Simulation summary

Compound	Symmetry	Case	Method	Remark	Result
amorphous Ta₂O₅ bearing 4.7 OH groups per square nanometer	-	C atom (in C8H20N2OTa; bonded to N and 3 C) of the adsorbed product of the step O-Ta(NtBu)(NEt2)2* + H2O → O-Ta(NtBu)(NEt2)(OH)* + HNEt2 (earlier: Ta(NtBu)(NEt2)3 binds at O-H and loses NEt2 as HNEt2), coverage 0.79 per nm²	r2SCAN ΔSCF on r2SCAN+rVV10 geometries	its lab check passed, but had no case like this; one small patch, and a learned potential made the glass; the surface is metastable, as it has a lower form; the product may have lower forms	BE(C 1s) relative to E_vac of the surface prior to adsorption (single-line experimental calibration) 290.37 eV
bare InP(110) surface	-	surface In atom (bonded to 3 P, and to C of the adsorbate; level with the adsorbate-free surface's top heavy atom) beside the adsorbed product of the step ZnEt2 → ZnEt* + Et*, coverage 0.68 per nm²	r2SCAN+rVV10	the product may have lower forms	minimum In–P bond length 2.55 Å; longest In-P bond distance 2.70 Å; In–C(ads) bond length 2.19 Å
reaction Ir(EtCp)(cod)* → Ir(cyclo[C(CHCH3)CHCHCHCH])(cod)* + H* on Ir(111)	-	cod: 1,5-cyclooctadiene	harmonic transition-state theory on optB88-vdW//rev-vdW-DF2	the same calculation in rev-vdW-DF2 missed its lab check on barriers; an adsorbate's ring lies on the surface, and has nearly left its metal	log10 kb (s⁻¹ per site, unit coverages) at 300 °C -14.8
adsorbed Ir monomer on ML 1T-PtSe₂	-	-	GGA-PBEsol	the same calculation in r2SCAN+rVV10 missed its lab check on metal adatoms; the adatom is metastable, as it's lower once it enters or rearranges the surface	adsorption energy relative to the free atom (negative = bound) -4.762 eV
initially bare hexagonal La2O3(0001), after adsorbing 5.8 HBr per nm²	-	1.20 nm² cell	HSE06//r2SCAN+rVV10	a rebuilt layer, which a real surface needn't reach	E_vac(modified) − E_vac(unmodified), each relative to the potential deep in the slab 1.61 eV
aqueous conversion of [Ge(C7H5O3)(OH)3(H2O)] (trigonal bipyramidal, singlet, ligand bound by 1 carboxyl O, protonated at phenolic O) to [Ge(C7H5O3)(OH)3] (tetrahedral, singlet, ligand bound by 1 carboxyl O, protonated at phenolic O)	-	balanced by liquid water; ligand, in any protonation state: salicylate	r2SCAN-D4/SMD//B3LYP-D4 with no outer waters	not checked against measurements	ΔG°(25 °C) -13.1 kJ mol⁻¹
ZrSiO4	I41/amd	vacancy of Zr, net spin 2 μB at charge +2 and 1 μB at charge +1	HSE06	such values missed their lab check	emission bandwidth at 0 K for electron capture by a center of charge +2 0.51 eV
monoclinic ZnGaInO₄	P2/m, #10	F–F complex (Fᵢ–F_O), with its cations ordered, on the O site with 2 Ga + 2 Zn neighbours at a mean 1.99 Å, net spin 1 μB at charge +1 and 0 μB at charge 0	r²SCAN	one charge would lose its carrier to a band; from an extrapolated curve; such barriers missed their lab check, and real ones can be far lower	electron capture barrier Eb (classical, CCD, initial charge state q = +1) 1.23 eV; Marcus activation energy for electron capture by the defect in charge state +1 1.77 eV; classical h⁺ capture barrier (CCD curve crossing, q_initial = 0) 0.17 eV; Marcus barrier for valence-band hole capture by the 0 charge state 0.17 eV